GFN1-xTB (tight binding) predicts that S7TeW3Zr (#156) (at a pressure of 4 GPa) has an average volume per atom of 17 Å³/atom.
PBEsol+DMFT predicts that GaN2NiZr4 (#187) (using the Ti4NiGaN2 cell parameters) has a maximum PM-phase persistent d-shell moment of 0.045 μ_B, a max. instantaneous d moment of 1.006 μ_B and a ratio of the quasiparticle effective mass to the band mass of 1.034.
PBEsol gives NbRu2RhAl2 (P4mm) an E_f of -0.6 eV per atom.
r2SCAN predicts that Cd2S2Se3Zn3 (#44) has an elastic Debye temperature θD of 249.3 K.
HSE06 gives LiRhSbYb (#216) (remark: 4f moments left out) an electronic density of states near the Fermi level (within about 0.2 eV) of 0.459 states/eV per atom and a maximum local spin moment of 0.002 μ_B.
PBEsol gives PtVGeSi (P4mm) (remark: without LO-TO splitting) a highest optical phonon frequency at Γ of 314 cm^-1.
PBEsol predicts that BiSbU (#129) (+3.6% isotropic strain within the (001) plane) has an average volume per atom of 29 Å³/atom.
CHGNet 0.3.0 (machine-learned potential) gives AgAl4Ni3 (#115) (uniaxial strain ε = +0.8% along [001]) an average volume per atom of 13 Å³/atom.
Experiment gives MgMn2O4 (phase not stated) a saturation moment per atom of 0.029 μB (4.2 K, approximate). r2SCAN predicts that MgMn2O4 (Cmcm) has a magnetization M of 1.1 μB per atom.
SevenNet-l3i5 (machine-learned potential) predicts that CoFe2Zr3 (#123) has an E_f of -0.3 eV per atom.
r2SCAN predicts that B4PtV3 (#47) (+1.5% isotropic strain within the (001) plane) has an electronic density of states near the Fermi level (within about 0.2 eV) of 0.720 states/eV per atom, a strain-induced change in total energy of 5.165 meV/atom and a mean in-plane stress σ∥ (positive = tensile) of 6.095 GPa.
PET-OMat-S (machine-learned potential) predicts that Al3CoHf3NiPd (#174) has an E_f of -0.7 eV per atom.